Compound & Symmetry & Method & Remark & Magnetization M [μ_B/atom] \\
\hline
NaFeF4 & R-3 & DFT-r2SCAN & - & 0.00 \\
ScZrGe$_{2}$ & Amm2, No. 38 & DFT-PBE & - & 0.00 \\
CsTaB$_{2}$O$_{6}$ & Cc, No. 9 & r2SCAN+rVV10 & - & 0.00 \\
Pr$_{2}$Tc$_{2}$O$_{7}$ & Fd-3m, No. 227 & DFT-r2SCAN & 4f moments left out & 0.00 \\
Ba$_{2}$ZnH$_{6}$ & Fm-3m, No. 225 & DFT-r2SCAN & - & 0.00 \\
K2VBr4 & Pbam & DFT-PBE & - & 0.00 \\
rock-salt bismuth monoselenide & - & r2SCAN+rVV10 & - & 0.00 \\
LiCu$_{5}$Si$_{2}$ & P4/mmm, No. 123 & DFT-r2SCAN & - & 0.00 \\
Sr$_{2}$VO$_{3}$Cl & P4/nmm, No. 129 & DFT-r2SCAN & the magnetic order is undecided & 0.00 \\
MgNiO2 & P4/mmm & DFT-PBE & - & 0.00 \\
Cs2MnPdCl6 & I4/mmm & PBE+U & - & 0.00 \\
CuCdO2 & C2 & DFT-r2SCAN & - & 0.00 \\
RaCa(CO$_{3}$)F$_{2}$ & P6$_{3}$/mmc, No. 194 & DFT-r2SCAN & - & 0.00 \\
Rb$_{2}$MnTiCl$_{6}$ & C2/m, No. 12 & r2SCAN+U+rVV10 & the magnetic order is undecided & 0.00 \\
Co$_{2}$Ni$_{5}$Si & I4/mmm, No. 139 & DFT-r2SCAN & the magnetic order is undecided & 0.73 \\
tetragonal molybdenum nickel boride & - & DFT-r2SCAN & - & 0.00 \\